DFT results

Calculations on an O atom (in C3H6O2; bonded to H and C; donating an H bond to O) of reacted EtCOOH (turned into C4H9O2 (with CH3 from the slab, on Si)) on amorphous SiO2 surface at a coverage of 4.1 Si-CH3 groups per nm² (θ = 0.69 nm⁻²) with r²SCAN on r²SCAN+rVV10 geometries (remark: one small patch, and a learned potential made the glass; other products may be lower) yield a Bader charge of O (ground state) of -1.19 e, a Bader charge of O (with the core hole, counting its charge) of -0.89 e and an adsorbate's gain of Bader electrons with the core hole (which overstates the charge transfer) of 0.25.